DFT results

[DFT-PBEsol] beryllium diffusion along the CSL heterointerface of Rh(111) and O-terminated low-quartz SiO₂(0001), 13:4 surface unit cells, twist angle 13.9°, in-plane strain in SiO₂ of -1.5% and -1.5% (remark: the same calculation in r2SCAN missed its lab check; an idealized interface): segregation energy from the energetically most favorable site in bulk rhodium (negative if exothermic) = -2.85 eV
[DFT (r2SCAN)] Ru₂Al₃ (space group I4/mmm), vacancy-mediated migration of Mn, on the Ru sublattice, in a pair with one Ru vacancy (remark: not checked against measurements; an upper bound; activation energies built on it missed their lab check): migration barrier within the (001) plane = 3.28 eV, upper bound on the 3D migration barrier = 6.58 eV, highest saddle-point energy for solute jumps, relative to the most stable solute–vacancy pair = 2.57 eV
[DFT (r2SCAN)] amorphous In-Ga oxide (In:Ga = 2:1), O atom (bonded to 2 In and 1 Ga; 2.53 Å from the defect) at an O vacancy (charge 0; the missing O was bonded to 4 In; nearest metals In at 1.8 Å, In at 2.1 Å, In at 2.3 Å, In at 2.7 Å and Ga at 3.7 Å) (remark: such values missed their lab check; a learned potential made the glass): NQCC C_Q for ¹⁷O = 4.91 MHz, asymmetry parameter of the nuclear quadrupole interaction = 0.58
[DFT-PBEsol] Ta interface diffusion at the Ru(0001) ∥ TiN(111) CSL interface (N termination), 16:13 surface unit cells, twist angle 13.9°, in-plane strain in TiN of 0.3% and 0.3% (remark: the same calculation in r2SCAN missed its lab check; an idealized interface): ΔE_sub of Ta relative to the most stable Ta state there = 0.00 eV, excess energy of the Ta_Ru–V_Ru defect complex over the most favorable Ta state there = 1.18 eV
[r2SCAN on r2SCAN+rVV10 geometries] α-cristobalite SiO2(101) with 4.9 single silanols per nm², C atom (bonded to H, O and 2 C) of intact adsorbed InMe2(OiPr), coverage 0.61 per nm² (remark: at best metastable, as a reacted form is lower): ground-state q_Bader(C) = 0.52 e, net Bader charge of the core-ionized carbon atom, core-hole charge included = -0.57 e, change in adsorbate Bader electron population from the ground state to the core-hole state (overestimates electron transfer) = 0.08
[ωB97X-D3(BJ)] transition state of the gas-phase protolysis Ir(hfac)(CO)2 + N2H4 → Ir(NH2NH)(CO)2 + Hhfac, singlet path, step 1 of 2; Hhfac: hexafluoroacetylacetone (enol), hfac: hexafluoroacetylacetonate: r(H–O) for the bond made in the reaction = 1.85 Å, MBO of the H–O bond that forms in the reaction = 0.08
[rev-vdW-DF2] Zr_Rh in Rh(110) (site depth 1.2 Å): height of the zirconium atom over the uppermost atoms of the pristine surface = -1.00 Å, shift of Zr from its lattice site = 0.20 Å, d_min(Zr–Rh) = 2.65 Å, net charge on zirconium (Bader partitioning) = 1.57 e, max. host atom displacement = 0.13 Å
[hybrid DFT (HSE06)] monoclinic HfO2 (space group P21/c), C on O's site next to Y on Hf's site, charge 0, spin 1/2, on the O site with 3 Hf at a mean 2.08 Å, about C1 symmetry, nucleus: C with 1 O at 1.47 Å, 2 Hf at 2.14 to 2.23 Å and 1 Y at 2.83 Å, part of the defect and with the most spin: isotropic ¹³C hyperfine coupling constant = 78.8 MHz, dipolar part of the ¹³C hyperfine interaction, (A∥ − A_iso)/2 = 64.7 MHz, site spin magnetisation (Voronoi-cell integration) = 0.723 electrons, atomic s spin population ρs (PAW sphere) = 0.023 electrons, l = 1 component of the spin population in the atom's PAW sphere = 0.348 electrons
[DFT (r2SCAN)] Mg substituting for Al at the Σ5 (310)[001] symmetric tilt grain boundary in L12 Al3Sc, most stable site, one solute atom per 1.06 nm²: r_min(Mg–Al) measured from the solute = 2.77 Å, r_min(Mg–Sc) measured from the solute = 3.00 Å, Mg solute charge from Bader analysis = 1.45 e, magnesium solute atomic volume from Voronoi analysis = 18.9 Å3
[DFT (r2SCAN)] a-In–Ga–Zn–O with cation ratio In:Ga:Zn = 4:1:1, O atom (bonded to 4 In; 2.53 Å from the defect) at interstitial H (charge -1; as H on metal; nearest metals In at 1.8 Å, Zn at 2.0 Å, In at 2.6 Å, Ga at 3.0 Å and Ga at 3.2 Å) (remark: not checked against measurements; a learned potential made the glass; usually not the lowest form at this charge; without the cell's charged background, about 0.2 eV higher per unit of positive charge; with the core hole its sign may differ): O 1s BE shift (initial state only) vs. mean O BE of the defect-free film = 0.16 eV, O 1s binding energy shift in the initial-state approximation, relative to the same atom without the defect = -0.02 eV
[rev-vdW-DF2] solid FeTi2(OiPr)9Cl, disordered molecular crystal modeled as ordered, space group P1̄, 2 formula units in the primitive cell (remark: this method missed its lab check on differences between like compounds; this functional's sublimation energies depend on the pseudopotentials): static energy of sublimation ΔE_sub, phonons and molecular vibrations excluded = 172.2 kJ mol⁻¹, heat of sublimation at 298 K (approximated as static energy − 2RT) = 167.3 kJ mol⁻¹, rigid-molecule static sublimation energy (in-crystal molecular geometry) = 180.2 kJ mol⁻¹, ΔE_relax (isolated molecule, crystal geometry → optimized geometry) = -8.0 kJ mol⁻¹
[harmonic transition-state theory on rev-vdW-DF2] dissociation of adsorbed SiH₂Cl₂ into adsorbed SiH₂Cl and adsorbed Cl on the Si-terminated (111) surface of CoSi₂ precovered with 3.4 ethylcyclopentadienyl (EtCp) per nm², A = 1.49 nm² (remark: this method missed its lab check on clean surfaces' barriers; the layer rearranges into a lower form than its reference; the layer has a lower arrangement that the search missed; only an estimate, as no saddle converged): lg(k_rev/s⁻¹) at 300 °C, site-normalised, unit coverages = -0.2
[r2SCAN + T-matrix and Boltzmann transport] Ge, S substitutional (S_{Ge}), q = +2, n_def = 1 × 10²⁰ cm⁻³, no scattering by free carriers (remark: this method missed its lab check on dopants that give free carriers): LTC at room temperature with the defect modelled solely by its mass difference ΔM = 55.4 W/mK, κL (300 K, defect IFC perturbation only) = 46.0 W/mK
[PBEsol ΔSCF on r2SCAN geometries] β-Ga₂O₃ (space group C2/m), Ca-Ga pair (Ca_{Ga}–Gaᵢ), charge +2, on the Ga site with 4 O at 1.84 to 1.87 Å and the Ga site with 6 O at 1.94 to 2.07 Å, atom: O with 4 Ga at 1.88 to 2.22 Å and 1 Ca at 2.59 Å, 1.8 Å from the defect (remark: such values missed their lab check): ΔEB(O 1s) relative to the same site in the perfect lattice = 1.21 eV, O 1s core-level binding energy shift relative to the average over O sites in the perfect crystal = 1.32 eV
[transition-state theory on PBEsol with r2SCAN+rVV10's prefactor] a single F adatom on Al(110) (remark: the same calculation in r2SCAN+rVV10 missed its lab check on barriers): single-path hopping rate in the most favorable direction at 25 °C = 2.6e+09 s⁻¹, single-path hopping rate in the most favorable direction at 100 °C = 1e+10 s⁻¹, single-path hopping rate in the most favorable direction at 250 °C = 5e+10 s⁻¹, single-path hopping rate in the most favorable direction at 400 °C = 1.2e+11 s⁻¹
[hybrid DFT (HSE06)] ZrSiO₄ (space group I4₁/amd), N-vacancy pair (N_{O}–V_{O}), charge +2, spin 1/2, about Cs symmetry, nucleus: O with 1 Si at 1.63 Å and 2 Zr at 2.13 to 2.31 Å, 2.72 Å from the atom with the most spin, mean of 2 alike: isotropic part of the ¹⁷O hyperfine tensor = -12.4 MHz, anisotropic ¹⁷O hyperfine coupling constant b (A∥ = a + 2b) = -5.20 MHz, e²qQ/h for ¹⁷O = -2.74 MHz, nuclear quadrupole coupling asymmetry η = 0.88, site spin magnetisation (Voronoi-cell integration) = 0.029 electrons, atomic s spin population ρs (PAW sphere) = 0.002 electrons
[ωB97X-D3(BJ)] the transition state of the gas-phase protolysis MoH2Cp2 + CH3CH(CH3)OH → MoH(CH3CH(CH3)O)Cp2 + H2, singlet path: interatomic distance of the nascent H-H bond = 0.95 Å, Mayer bond order for the newly forming hydrogen–hydrogen bond = 0.59
[harmonic transition-state theory on RPBE//rev-vdW-DF2] dissociative step Si₂Cl₆* → 2 SiCl₃* on the Si-terminated NbSi₂(101̄2) slab precovered to 3.9 Si nm⁻², A = 1.53 nm² (remark: the surface itself rearranges; the search may have missed a lower arrangement of the layer; DFT didn't follow the whole path): lg(k_rev/s⁻¹) at 300 °C, site-normalised, unit coverages = -9.7
[harmonic transition-state theory on RPBE//rev-vdW-DF2] the reaction TaCp2N* → TaCp2* + N* on N-terminated ε-TaN(10-11) (remark: the saddle has no imaginary mode on a rigid slab; the barrier may be far too high, as the path may not begin at the reactant's lowest pose): lg(k_rev/s⁻¹) at 300 °C, site-normalised, unit coverages = -1.4
[r2SCAN on HSE06 geometries] HfZrO4 (space group Pc), Al on Hf's site next to C on O's site, polar orthorhombic phase, Hf and Zr in alternate (001) planes, charge 0, spin 1/2, on the O site with 2 Hf and 1 Zr at a mean 2.11 Å, about C1 symmetry, nucleus: O with 1 Hf at 2.03 Å and 2 Zr at 2.04 to 2.13 Å, 3.06 Å from the atom with the most spin: e²qQ/h for ¹⁷O = -0.75 MHz, site spin magnetisation (Voronoi-cell integration) = 0.017 electrons
[r2SCAN ΔSCF] W(001)/Hf₀.₅Zr₀.₅O₂ (orthorhombic)/W(001) + 6.0 O/nm², added C atom (bonded to 4 W at 1.92 to 2.17 Å; in the electrode's outer plane that the polarization points towards) at C on O's site (in the electrode's outer plane that the polarization points towards) in a stack (remark: atoms' shifts narrowly missed their lab check; one small model of the interface; the stack has a lower, rebuilt form; atoms move off their sites; the oxide's binding energies are probably too high): C 1s XPS peak position in binding energy (EF = 0, calibrated to one measured peak) = 282.76 eV
[PBEsol (partly with r2SCAN force constants) + T-matrix and Boltzmann transport] InN, vanadium incorporated on the In sublattice, q = +2, defect density 1×10²⁰ cm⁻³, without phonon-carrier scattering, orientational average (remark: the same calculation in r2SCAN missed its lab check on dopants that give free carriers; the defect's scattering is probably a little low; the change in the bonds probably reaches beyond the atoms calculated; from a small supercell, whose images affect the defect strongly; the host's gap nearly or wholly closes in this functional): lattice thermal conductivity κL at room temperature for a boundary mean free path of 20 nm = 8.83 W/mK, lattice thermal conductivity κL at room temperature for a boundary mean free path of 100 nm = 18.3 W/mK, lattice thermal conductivity κL at room temperature for a boundary mean free path of 1000 nm = 34.5 W/mK
[HSE06 (partly with r2SCAN force constants) + T-matrix and Boltzmann transport] zinc-blende BN, C interstitial (Cᵢ), net charge: -1, unpaired electrons: 1, free-carrier scattering omitted (remark: the same calculation in r2SCAN missed its lab check on dopants that give free carriers; the defect's scattering is probably a little low; leaves out scattering by the defect's spin or reorientation; from a small supercell, whose images affect the defect strongly): defect density required to reduce the lattice thermal conductivity by 10% at room temperature = 4.9e+18 per cm³, defect density required to reduce the lattice thermal conductivity by 50% at room temperature = 8e+19 per cm³
[DD-r2SCAN] CuAu-I ordered InGaAs2 (space group P-4m2), Te on As's site next to a vacancy of Ga, an ordered alloy, in its lowest form at each charge (remark: not checked against measurements): lowest principal value of the force dipole tensor at defect charge q = -1, Fermi level at the top of the valence band (positive when it dilates the crystal) = -3.5 eV, intermediate principal double-force moment of the defect (elastic dipole, positive = expansive), charge -1, Fermi level at the top of the valence band = 0.3 eV, largest eigenvalue of the defect force-dipole tensor at charge -1, with the Fermi level at the valence band edge (positive when the defect expands the lattice) = 0.9 eV